a free-standing (110) slab of monoclinic (P21/c) HfO₂ with 8 cation layers (in-plane lattice relaxed, with areas as cut, bare) was studied in r2SCAN+rVV10 (remark: the same calculation in HSE06 missed its lab check; the k-mesh can miss a band edge), where its ionization energy (IE) from the bulk VBM to the mean vacuum level of the two faces equals 6.24 eV. The reaction [C2H3O2]* + Mo(CO)6 → [C2H3O2]Mo(CO)5* + CO at a full inhibitor layer of acetic acid (bound by AcOH + NH2* → C2H3O2* + NH3; 4.3 per nm²), less one molecule per cell, on a-Si₃N₄ with 4.3 NH₂/nm² and 4.3 NH/nm² (1.16 nm² cell) was studied in optB88-vdW//r2SCAN+rVV10 (remark: not checked against measurements; its edge-sharing tetrahedra may be unusually reactive; one patch of a glass that a learned potential made; the slab has a lower form), where its transition-state energy relative to the separated reactants equals 0.41 eV, its activation barrier relative to the adsorbed state equals 1.17 eV, its reaction energy to the adsorbed products, relative to the separated reactants equals -0.15 eV and its overall reaction energy, separated reactants to separated products equals 0.07 eV. wurtzite ZnO with Sr on 8.33% of the cation sites (stress-free, one quasi-random Zn44Sr4O48 cell, lowest unconstrained path found for polarization reversal in 48 formula units) was studied in r2SCAN+rVV10 (remark: not checked against measurements), where its polarisation switching barrier equals 53.7 meV per formula unit. Bis(cyclopentadienyl)dimethylhafnium adsorbed on amorphous WO3 with 4.1 OH per nm² (a model of tungsten's native oxide) (1.46 nm² cell) was studied in rev-vdW-DF2//r2SCAN+rVV10 (remark: not checked against measurements; one patch of a glass that a learned potential made), where its molecular adsorption energy (negative if bound) equals -0.83 eV. Within PBEsol on r2SCAN+rVV10 geometries, La_Hf–V_O complex at the 180° (010) domain wall in orthorhombic Pca2_1 HfO₂ (with the tetragonal pattern reversed and the polar layers in register, which is locally Pbca, charge +1, defect at (0, 0, 0) and (0.25, -0.25, -0.25) of the non-polar parent's cell, 3-fold O site, one defect per 53 Å² of wall) (remark: not checked against measurements; the defect's form is only metastable; uncorrected for its images' field, which can attract the wall; the defect changes its form as the wall passes) is found to have a defect energy offset between the two domains, magnitude of 0.286 eV. Within HSE06 hybrid DFT, an interstitial Fe atom (Feᵢ) in zinc blende gallium phosphide (with the pure elements as reservoirs) (remark: a lower state may be missing; a hybrid suits this metal reservoir poorly; not checked against measurements) is found to have a midgap formation energy of 2.06 eV, a lowest-formation-energy charge state at midgap of 1 e, a defect formation energy ΔHD,q (q = +2, EF = EV) of 0.51 eV, a defect formation energy ΔHD,q (q = +1, EF = EV) of 0.93 eV and a defect formation energy ΔHD,q (q = 0, EF = EV) of 2.69 eV. Within LDA on r2SCAN+rVV10 geometries, a short-circuited SrNbO₃/PbTiO₃/SrNbO₃ (001) capacitor with a tetragonal P4mm film and SrO-terminated electrodes (17 cation planes thick, ending in TiO2, cubic perovskite SrNbO3 strained to fit the film, abrupt single-domain model) (remark: the same calculation in HSE06 missed its lab check; sensitive to the k-mesh; carriers spilled into the film in r2SCAN+rVV10, so barriers and fields reflect a pinned band edge, not the interface) is found to have an electron barrier height for polarization directed away from the interface of -0.03 eV, a Φn (P pointing toward the interface) of -0.58 eV, a φBp at the interface where P points from the electrode into the film of 1.54 eV and a hole injection barrier at the electrode to which the polarization points of 2.08 eV. Within r2SCAN+rVV10//rev-vdW-DF2, the reaction Mo(CH2CHCH2)Cp(CO)2* + H* → MoCp(CO)2* + CH3CHCH2* on Mo(111) (remark: the same calculation in rev-vdW-DF2 missed its lab check; the path may rise further; only an estimate, as no saddle converged) is found to have a ΔE‡ from the separately adsorbed reactants of 1.08 eV. Within ωB97X-D3(BJ), the exchange reaction SnCl₄(g) + Al(C₂H₅)₃(g) → Sn(C₂H₅)Cl₃(g) + Al(C₂H₅)₂Cl(g) is found to have a new Sn–C bond length in the first product of 2.11 Å, a Mayer bond order of the new Sn-C bond in the first product of 1.02, a Sn Hirshfeld charge (first product) of 0.54 e, a newly formed Al–Cl bond distance in product 2 of 2.11 Å, a Mayer bond order of the second product's new aluminum–chlorine bond of 1.14 and a Hirshfeld charge at the Al center of the second product of 0.56 e. the gas-phase dissociative ionization e⁻ + MoCpH(CO)2 → MoCpH(CO) + CO⁺ + 2 e⁻ was studied in ωB97M-V//ωB97X-D3(BJ) (remark: not checked against measurements; a ground state's spin is unsure), where its thermodynamic threshold (T = 0 K) equals 16.12 eV. An O atom (bonded to 2 Si at 1.61 Å with an angle of 149°; 3.2 Å from the defect's centre; 0.8 Å into the amorphous SiO2 from the interface) at a Si dangling bond (backed by two Si and one Ge, a model of the Pb1 centre) (charge 0; spin moment 1 μB; 1.0 Å into the Si0.75Ge0.25 from the interface) in a stack of SiO₂ on Si₀.₇₅Ge₀.₂₅(001) biaxially strained to the Si lattice constant was studied in PBEsol ΔSCF on HSE06 geometries (remark: atoms' shifts narrowly missed their lab check; one small model of the interface; the alloy is an ordered stand-in), where its O 1s ΔBE (initial-state part, ref. mean BE inside a-SiO₂ without the defect) equals -0.01 eV and its total minus initial-state O 1s BE shift, both measured from the mean line inside the amorphous SiO₂ with the defect absent equals -0.70 eV. the reaction Cu(iPr-amd)* → Cu* + iPr-amd* on Al-terminated θ-CuAl2(001) precovered with 21.9 Cu per nm² (1.83 nm² cell, iPr-amd: N,N'-diisopropylacetamidinate) was studied in harmonic transition-state theory on optB88-vdW//rev-vdW-DF2 (remark: the same calculation in rev-vdW-DF2 missed its lab check on clean surfaces' barriers; the surface itself rearranges; the layer rearranges into a lower form than its reference; the saddle has no imaginary mode on a rigid slab; counts from the reactant's rearranged layer; the layer is metastable; may be too fast, as any rise to the separated fragments isn't counted), where its log₁₀ of the forward rate constant kf (s⁻¹) at 200 °C equals 10.7, its log₁₀ of the forward rate constant kf (s⁻¹) at 300 °C equals 11.0 and its log₁₀ of the forward rate constant kf (s⁻¹) at 400 °C equals 11.2. Within HSE06 hybrid DFT, As at the O position (As_O) in monoclinic gallium oxide (charge +2, spin 1/2, on the O site with 3 Ga at a mean 1.91 Å, about C1 symmetry, nucleus: O with 4 Ga at 1.89 to 2.14 Å, 3.03 Å from the atom with the most spin) (remark: this charge is never the stable one) is found to have a smallest-magnitude principal value of the ¹⁷O hyperfine tensor of -10.8 MHz, a ¹⁷O A-tensor eigenvalue of intermediate magnitude of -11.1 MHz, a ¹⁷O principal hyperfine coupling constant (largest in magnitude) of -27.5 MHz and a core correction A1c to the ¹⁷O Fermi-contact hyperfine coupling of 4.19 MHz. the S + Ca system (two neutral atoms in free space) (lowest electronic state found, classical scattering by the repulsive part of the potential, by centre-of-mass energy) was studied in scalar-relativistic ωB97M-V (remark: not checked against measurements), where its diffusion cross section at 100 eV equals 3.39 Å², its diffusion cross section at 300 eV equals 1.97 Å², its diffusion cross section at 1000 eV equals 0.867 Å² and its diffusion cross section at 3000 eV equals 0.377 Å². one W atom on a free-standing trigonal-prismatic (1H) MoTe₂ monolayer missing one Te atom from its upper face was studied in r2SCAN+rVV10 (remark: not checked against measurements; from below, a trap on the path costs more to leave; assumes that the spin changes freely), where its permeation barrier through the sheet from the upper side, relative to the adsorption site where the atom lands equals 4.52 eV and its through-sheet diffusion barrier from below, starting at the landing site equals 0.12 eV. Within rev-vdW-DF2//r2SCAN+rVV10, the reaction Ru(EtCp)2 → C14H17Ru* + H* (by C-H scission, on the surface's metal atoms; Ru(EtCp)2 = bis(ethylcyclopentadienyl)ruthenium) at a full inhibitor layer of 1,2,4-triazole (bound by triazole → C2H2N3* + ½ H2; 5.6 per nm²) on bare TiN(100) slab (1.78 nm² cell) (remark: not checked against measurements; from a constrained structure, not a true saddle) is found to have a transition-state energy relative to the separated reactants of 2.88 eV, an activation barrier relative to the adsorbed state of 3.82 eV and a shift of the transition-state energy by the inhibitor, inhibited less uninhibited surface, each at its best site of 2.40 eV. the reaction cyclo[C(CH2CH3)(SiI2)CHCHCHCH]* → cyclo[C(CH2CH3)(SiI)CHCHCHCH]* + I* on Ni-terminated δ-Ni2Si(100) (axes b < a < c) was studied in RPBE//rev-vdW-DF2 (remark: not checked against measurements), where its energy change of the surface reaction, each species adsorbed on its own equals -0.50 eV. The (311) surface of PtAl2 (space group Fm-3m) (outer planes as cut: Al/Pt/Al/Al at depths of 0.0/0.4/0.9/1.8 Å) was studied in RPBE//rev-vdW-DF2 (remark: not checked against measurements; the surface reconstructs far from this termination), where its work function equals 4.16 eV. Within ωB97X-D3(BJ), gaseous SnMe2⁻ (doublet, anion of: dimethyltin) is found to have a central atom–ligand distance d(Sn–C) of 2.241 Å and a θ(C–Sn–C) of 91 deg. atomic iodine on the aluminum/nickel-terminated NiAl(110) surface precovered with chlorine at 7.5 atoms/nm² (0.94 nm² cell) was studied in rev-vdW-DF2 (remark: this method missed its lab check on clean surfaces), where its adsorption energy (negative values indicate binding) equals -2.73 eV and its change in adsorption energy relative to the clean surface (positive = weaker binding) equals 0.01 eV. Within rev-vdW-DF2//r2SCAN+rVV10, the etch step I(g) → I (on the site's own Ge), with the surface's Ge-I parted (the first reaction of I• near the Ge-Si back bond of (*Si)GeI3) on Si(111), with one H on each top Si atom (1.15 nm² cell) (remark: r2SCAN+rVV10 missed its lab check on barriers; a barrierless path may exist; another bond may react more easily; semilocal DFT tends to lower or remove radicals' barriers; without the halogen atom's spin-orbit coupling) is found to have a transition-state energy relative to the separated reactants of -0.02 eV. Within RPBE//rev-vdW-DF2, the formation of W((CH₃)₃CN)* and CH₃C(CH₂)(CH₃)N* from the adsorbed W(CH₃C(CH₂)(CH₃)N)((CH₃)₃CN) complex on W(110) (remark: this method puts whole depositions too far uphill; a ligand is bound by another atom than usual; a bond is so stretched that an adsorbate may be little more than its pieces) is found to have an energy change of the surface reaction, each species adsorbed on its own of -0.37 eV. Within r2SCAN+rVV10, tricarbonyl(cycloheptatriene)molybdenum adsorbed on a full inhibitor layer of butylphosphonic acid (bound by BuPO3H2 + OH* → PC4H10O3* + H2O; 5.4 per nm²) on amorphous Al2O3 with 7.2 OH per nm² (1.11 nm² cell) (remark: one patch of a glass that a learned potential made; the reference layer relaxed to a lower form; the slab has a lower form) is found to have a smallest adsorbate–inhibitor H–H separation of 2.24 Å, a Mo height of the precursor above the pristine layer's top heavy atom of 0.7 Å and a Q_Bader(adsorbate) of -0.01 e. hydroxylated wurtzite ZnO(0001), with 5.6 bridging OH per nm², after adsorbing 5.5 HCl per nm² (1.08 nm² cell) was studied in r2SCAN+rVV10 (remark: a rebuilt layer, which a real surface needn't reach; the polar slab has an unscreened field), where its mean atoms-in-molecules (AIM) charge by Bader partitioning for added Cl with Zn coordination number 1 equals -0.65 e and its mean Cl-Zn bond length for added Cl bonded to 1 Zn equals 2.240 Å.